isolated neutral Mo–Lu diatomic system, lowest electronic state found, relative to the separate atoms by scalar-relativistic LDA (remark: not checked against measurements) => interaction energy (0.35 Å apart) 9981.7 eV, interaction energy (0.4 Å apart) 6829.6 eV, interaction energy (0.45 Å apart) 4788.9 eV, interaction energy (0.5 Å apart) 3371.3 eV, interaction energy (0.6 Å apart) 1753.9 eV, interaction energy (0.7 Å apart) 988.0 eV
isolated neutral Fe–Re diatomic system, lowest electronic state found, relative to the separate atoms by scalar-relativistic Hartree-Fock (remark: not checked against measurements; lacks spin-orbit coupling, which matters here) => interaction energy (1.6 Å apart) 13.23 eV, interaction energy (1.8 Å apart) 7.349 eV, interaction energy (2 Å apart) 4.206 eV
isolated neutral Cd–Sb diatomic system, lowest electronic state found, relative to the separate atoms by scalar-relativistic MP2 (remark: not checked against measurements) => interaction energy (1.5 Å apart) 31.95 eV, interaction energy (1.6 Å apart) 20.96 eV, interaction energy (1.8 Å apart) 9.022 eV, interaction energy (2 Å apart) 3.836 eV, interaction energy (2.2 Å apart) 1.704 eV, interaction energy (2.4 Å apart) 0.837 eV
an isolated pair of neutral N and Cl atoms, lowest electronic state found, relative to the separate atoms by scalar-relativistic LDA (remark: not checked against measurements) => interaction energy (0.35 Å apart) 814.5 eV, interaction energy (0.4 Å apart) 580.3 eV, interaction energy (0.45 Å apart) 428.0 eV, interaction energy (0.5 Å apart) 325.8 eV, interaction energy (0.6 Å apart) 201.7 eV, interaction energy (0.7 Å apart) 119.4 eV
an isolated pair of neutral Ti and Ru atoms, lowest electronic state found, relative to the separate atoms by scalar-relativistic LDA (remark: not checked against measurements) => interaction energy (0.25 Å apart) 9953.4 eV, interaction energy (0.3 Å apart) 6614.4 eV, interaction energy (0.35 Å apart) 4421.4 eV, interaction energy (0.4 Å apart) 3077.0 eV, interaction energy (0.45 Å apart) 2210.3 eV, interaction energy (0.5 Å apart) 1623.3 eV
isolated neutral C–Rb diatomic system, lowest electronic state found, relative to the separate atoms by scalar-relativistic r2SCAN (remark: not checked against measurements) => interaction energy (1.5 Å apart) 4.604 eV, interaction energy (1.6 Å apart) 2.925 eV, interaction energy (1.8 Å apart) 0.991 eV, interaction energy (2 Å apart) -0.756 eV, interaction energy (2.2 Å apart) -1.772 eV
isolated neutral B–Tc diatomic system, lowest electronic state found, relative to the separate atoms by scalar-relativistic r2SCAN (remark: not checked against measurements; r2SCAN's free Tc atom has a configuration that isn't the lowest in CCSD(T)) => interaction energy (1.3 Å apart) 2.041 eV, interaction energy (1.4 Å apart) -1.081 eV, interaction energy (1.5 Å apart) -2.872 eV
isolated neutral Si–Fe diatomic system, lowest electronic state found, relative to the separate atoms by scalar-relativistic ωB97M-V (remark: not checked against measurements) => interaction energy (0.2 Å apart) 7002.8 eV, interaction energy (0.25 Å apart) 4479.0 eV, interaction energy (0.3 Å apart) 2936.9 eV, interaction energy (0.35 Å apart) 1981.9 eV, interaction energy (0.4 Å apart) 1385.6 eV, interaction energy (0.45 Å apart) 999.0 eV